First-principles data

NbSn (Pm-3m) by r2SCAN => density of states within about 0.2 eV of the Fermi energy 0.821 states/eV per atom, mean magnitude of the group velocity on the Fermi surface 4.771 10⁵ m/s, total energy with respect to the I4/mmm structure 204.8 meV per atom